Relaxed structures from a DFT study of C2H4 adsorbed on W(110), with half a layer of O in threefold hollows (2×1)

They can include metastable forms and reference structures, such as a clean host or a free molecule. Learned potentials proposed many of the starting structures, and made any amorphous part.

A slab (C2H4O8W64), relaxed in r2SCAN+rVV10 with the first 32 atoms held:
78
Lattice="10.9511 0 0 -3.6504 10.3248 0 0 0 29" pbc="T T F"
W 0.913 1.291 5
W 3.65 1.291 5
W 6.388 1.291 5
W 9.126 1.291 5
W 0 3.872 5
W 2.738 3.872 5
W 5.476 3.872 5
W 8.213 3.872 5
W -0.913 6.453 5
W 1.825 6.453 5
W 4.563 6.453 5
W 7.301 6.453 5
W -1.825 9.034 5
W 0.913 9.034 5
W 3.65 9.034 5
W 6.388 9.034 5
W 0 0 7.235
W 2.738 0 7.235
W 5.476 0 7.235
W 8.213 0 7.235
W -0.913 2.581 7.235
W 1.825 2.581 7.235
W 4.563 2.581 7.235
W 7.301 2.581 7.235
W -1.825 5.162 7.235
W 0.913 5.162 7.235
W 3.65 5.162 7.235
W 6.388 5.162 7.235
W -2.738 7.744 7.235
W 0 7.744 7.235
W 2.738 7.744 7.235
W 5.476 7.744 7.235
W 3.63 1.293 9.448
W 2.721 3.881 9.45
W 0.892 1.303 9.505
W 6.38 1.293 9.488
W 9.113 1.305 9.47
W -0.017 3.889 9.516
W 5.465 3.877 9.488
W 8.2 3.883 9.475
W -0.906 6.47 9.493
W 1.81 6.467 9.455
W 4.559 6.457 9.498
W 7.295 6.455 9.477
W -1.835 9.042 9.498
W 3.64 9.043 9.497
W 6.369 9.045 9.457
W 0.897 9.053 9.452
W 4.453 2.667 11.636
W 8.115 7.847 11.647
W 5.372 0.08 11.654
W 10.851 0.095 11.673
W 7.272 2.544 11.693
W 1.844 2.556 11.699
W 9.93 2.692 11.736
W 0.927 5.149 11.707
W 6.4 5.159 11.748
W 3.562 5.253 11.653
W 0.006 7.703 11.701
W 5.491 7.726 11.716
W 2.642 7.828 11.656
W -0.9 10.297 11.713
W 4.581 10.303 11.716
W 8.991 5.181 11.766
O 1.332 0.904 12.859
O 6.804 0.884 12.857
O 5.857 3.432 12.856
O 0.525 3.496 12.876
O -0.404 6.103 12.895
O 4.968 6.086 12.872
O -1.406 8.646 12.852
O 4.069 8.654 12.852
C 8.789 3.792 13.668
C 8.027 5.094 13.729
H 8.139 2.952 13.951
H 6.992 4.98 14.068
H -1.265 3.763 14.285
H 8.5 5.883 14.312

A slab (C2H4O8W64), relaxed in r2SCAN+rVV10 with the first 32 atoms held:
78
Lattice="10.9511 0 0 -3.6504 10.3248 0 0 0 29" pbc="T T F"
W 0.913 1.291 5
W 3.65 1.291 5
W 6.388 1.291 5
W 9.126 1.291 5
W 0 3.872 5
W 2.738 3.872 5
W 5.476 3.872 5
W 8.213 3.872 5
W -0.913 6.453 5
W 1.825 6.453 5
W 4.563 6.453 5
W 7.301 6.453 5
W -1.825 9.034 5
W 0.913 9.034 5
W 3.65 9.034 5
W 6.388 9.034 5
W 0 0 7.235
W 2.738 0 7.235
W 5.476 0 7.235
W 8.213 0 7.235
W -0.913 2.581 7.235
W 1.825 2.581 7.235
W 4.563 2.581 7.235
W 7.301 2.581 7.235
W -1.825 5.162 7.235
W 0.913 5.162 7.235
W 3.65 5.162 7.235
W 6.388 5.162 7.235
W -2.738 7.744 7.235
W 0 7.744 7.235
W 2.738 7.744 7.235
W 5.476 7.744 7.235
W 2.717 3.874 9.448
W 1.809 6.462 9.45
W 0.903 1.298 9.498
W 3.635 1.309 9.452
W 6.378 1.3 9.497
W 9.106 1.301 9.457
W -0.021 3.884 9.505
W 5.467 3.874 9.488
W 8.2 3.886 9.47
W -0.929 6.47 9.516
W 4.552 6.458 9.488
W 7.287 6.464 9.475
W 0.898 9.048 9.455
W 3.646 9.038 9.498
W 6.382 9.036 9.477
W -1.819 9.051 9.493
W 10.853 0.103 11.647
W 3.541 5.248 11.636
W 5.38 0.085 11.656
W 1.838 2.553 11.713
W 7.319 2.559 11.716
W 4.46 2.662 11.654
W 9.939 2.675 11.673
W 0.931 5.137 11.699
W 6.36 5.126 11.694
W 9.019 5.272 11.735
W 0.014 7.73 11.706
W 5.487 7.74 11.748
W 2.649 7.835 11.653
W -0.907 10.284 11.701
W 4.578 10.307 11.717
W 8.079 7.762 11.764
O 1.332 0.902 12.852
O 6.807 0.91 12.852
O 0.42 3.485 12.859
O 5.892 3.464 12.858
O 4.944 6.014 12.857
O -0.388 6.077 12.875
O -1.317 8.684 12.895
O 4.056 8.667 12.872
C 7.873 6.361 13.662
C 7.119 7.667 13.728
H 7.218 5.524 13.944
H 6.083 7.556 14.067
H -2.183 6.324 14.281
H 7.596 8.45 14.316

A slab (C2H4O8W64), relaxed in rev-vdW-DF2 with the first 32 atoms held:
78
Lattice="10.9873 0 0 -3.6624 10.3589 0 0 0 29.0957" pbc="T T F"
W 0.916 1.295 5.017
W 3.662 1.295 5.017
W 6.409 1.295 5.017
W 9.156 1.295 5.017
W 0 3.885 5.017
W 2.747 3.885 5.017
W 5.494 3.885 5.017
W 8.24 3.885 5.017
W -0.916 6.474 5.017
W 1.831 6.474 5.017
W 4.578 6.474 5.017
W 7.325 6.474 5.017
W -1.831 9.064 5.017
W 0.916 9.064 5.017
W 3.662 9.064 5.017
W 6.409 9.064 5.017
W 0 0 7.259
W 2.747 0 7.259
W 5.494 0 7.259
W 8.24 0 7.259
W -0.916 2.59 7.259
W 1.831 2.59 7.259
W 4.578 2.59 7.259
W 7.325 2.59 7.259
W -1.831 5.179 7.259
W 0.916 5.179 7.259
W 3.662 5.179 7.259
W 6.409 5.179 7.259
W -2.747 7.77 7.259
W 0 7.77 7.259
W 2.747 7.77 7.259
W 5.494 7.77 7.259
W 0.891 1.307 9.536
W 3.64 1.299 9.476
W 6.402 1.298 9.517
W 9.144 1.31 9.499
W -0.018 3.903 9.548
W 2.729 3.895 9.479
W 5.482 3.891 9.517
W 8.227 3.898 9.502
W -0.91 6.491 9.522
W 1.816 6.49 9.483
W 4.574 6.478 9.527
W 7.318 6.478 9.507
W -1.842 9.073 9.527
W 0.9 9.086 9.48
W 3.652 9.073 9.526
W 6.388 9.076 9.486
W 5.383 0.084 11.693
W 10.882 0.101 11.711
W 7.283 2.55 11.713
W 1.847 2.567 11.73
W 4.46 2.68 11.675
W 0.924 5.17 11.739
W 3.568 5.277 11.691
W 0 7.735 11.73
W 5.505 7.752 11.749
W 2.647 7.86 11.691
W 8.137 7.881 11.682
W -0.909 10.335 11.745
W 4.592 10.341 11.748
W 9.96 2.714 11.783
W 6.418 5.173 11.782
W 9.02 5.194 11.804
O 1.339 0.91 12.904
O 6.828 0.895 12.896
O 5.882 3.442 12.9
O 0.537 3.509 12.923
O -0.401 6.136 12.935
O 4.985 6.105 12.917
O -1.408 8.679 12.895
O 4.085 8.684 12.896
C 8.89 3.909 13.763
C 8.037 5.147 13.783
H 8.325 3.006 14.053
H 7.002 4.981 14.12
H 8.461 5.995 14.336
H -1.176 3.98 14.352

A slab (C2H4O8W64), relaxed in vdW-DF2 with the first 32 atoms held:
78
Lattice="11.2424 0 0 -3.7475 10.5994 0 0 0 29.7714" pbc="T T F"
W 0.937 1.325 5.133
W 3.747 1.325 5.133
W 6.558 1.325 5.133
W 9.369 1.325 5.133
W 0 3.975 5.133
W 2.811 3.975 5.133
W 5.622 3.975 5.133
W 8.431 3.975 5.133
W -0.937 6.625 5.133
W 1.873 6.625 5.133
W 4.684 6.625 5.133
W 7.495 6.625 5.133
W -1.874 9.274 5.133
W 0.937 9.274 5.133
W 3.747 9.274 5.133
W 6.558 9.274 5.133
W 0 0 7.428
W 2.811 0 7.428
W 5.622 0 7.428
W 8.431 0 7.428
W -0.937 2.65 7.428
W 1.873 2.65 7.428
W 4.684 2.65 7.428
W 7.495 2.65 7.428
W -1.874 5.299 7.428
W 0.937 5.299 7.428
W 3.747 5.299 7.428
W 6.558 5.299 7.428
W -2.811 7.95 7.428
W 0 7.95 7.428
W 2.811 7.95 7.428
W 5.622 7.95 7.428
W 3.726 1.332 9.7
W 6.553 1.33 9.743
W 9.356 1.338 9.718
W 2.792 3.984 9.703
W 5.612 3.982 9.741
W 8.421 3.991 9.724
W 1.856 6.64 9.704
W 4.68 6.63 9.749
W 7.494 6.63 9.728
W 0.921 9.3 9.7
W 6.537 9.287 9.706
W 0.915 1.336 9.762
W -0.019 3.995 9.773
W -0.93 6.639 9.755
W -1.882 9.286 9.752
W 3.739 9.284 9.75
W 5.499 0.085 11.967
W 11.128 0.088 11.986
W 1.911 2.614 12.012
W 7.473 2.597 11.985
W 4.556 2.736 11.956
W 10.181 2.777 12.035
W 0.961 5.278 12.016
W 6.567 5.271 12.033
W 3.631 5.399 11.962
W 0.022 7.907 12.005
W 5.65 7.922 12.021
W 2.701 8.042 11.962
W 8.314 8.063 11.955
W -0.911 10.566 12.024
W 4.719 10.57 12.027
W 9.199 5.285 12.131
O 1.363 0.914 13.182
O 6.992 0.905 13.173
O 6.04 3.527 13.177
O 0.541 3.566 13.197
O 5.112 6.227 13.184
O -0.382 6.29 13.215
O -1.437 8.869 13.172
O 4.181 8.871 13.174
C 9.169 4.228 14.34
C 8.291 5.377 14.307
H 8.722 3.268 14.58
H 7.248 5.22 14.567
H -1.077 4.356 14.739
H 8.682 6.309 14.7

A slab (C2H4O8W64), relaxed in RPBE with the first 32 atoms held:
78
Lattice="11.0749 0 0 -3.6916 10.4415 0 0 0 29.3277" pbc="T T F"
W 0.923 1.306 5.057
W 3.691 1.306 5.057
W 6.46 1.306 5.057
W 9.229 1.306 5.057
W 0 3.916 5.057
W 2.769 3.916 5.057
W 5.538 3.916 5.057
W 8.306 3.916 5.057
W -0.923 6.526 5.057
W 1.846 6.526 5.057
W 4.615 6.526 5.057
W 7.383 6.526 5.057
W -1.846 9.136 5.057
W 0.923 9.136 5.057
W 3.691 9.136 5.057
W 6.46 9.136 5.057
W 0 0 7.317
W 2.769 0 7.317
W 5.538 0 7.317
W 8.306 0 7.317
W -0.923 2.61 7.317
W 1.846 2.61 7.317
W 4.615 2.61 7.317
W 7.384 2.61 7.317
W -1.846 5.22 7.317
W 0.923 5.22 7.317
W 3.691 5.22 7.317
W 6.46 5.22 7.317
W -2.769 7.831 7.317
W 0 7.831 7.317
W 2.769 7.831 7.317
W 5.538 7.831 7.317
W 0.898 1.318 9.613
W 3.669 1.309 9.552
W 6.453 1.309 9.593
W 9.217 1.32 9.578
W -0.019 3.934 9.627
W 2.751 3.925 9.555
W 5.527 3.922 9.593
W 8.294 3.929 9.585
W -0.918 6.542 9.603
W 1.829 6.542 9.559
W 4.611 6.53 9.602
W 7.379 6.529 9.587
W -1.856 9.145 9.603
W 3.682 9.145 9.602
W 6.439 9.148 9.563
W 0.907 9.159 9.556
W 5.429 0.083 11.779
W 10.973 0.098 11.799
W 1.866 2.584 11.822
W 7.339 2.561 11.805
W 4.499 2.699 11.762
W 0.935 5.21 11.832
W 3.6 5.319 11.776
W 0.004 7.794 11.823
W 5.551 7.809 11.84
W 2.673 7.922 11.777
W 8.205 7.944 11.772
W -0.915 10.414 11.837
W 4.632 10.418 11.84
W 10.042 2.742 11.881
W 6.471 5.205 11.877
W 9.088 5.222 11.923
O 1.352 0.909 13.007
O 6.888 0.889 12.999
O 0.56 3.53 13.027
O 5.933 3.455 13.004
O 5.031 6.143 13.017
O -0.376 6.194 13.045
O -1.412 8.744 12.998
O 4.124 8.743 12.999
C 9.011 3.98 13.93
C 8.126 5.194 13.942
H 8.492 3.055 14.22
H 7.094 5.01 14.271
H -1.132 4.086 14.489
H 8.53 6.057 14.481
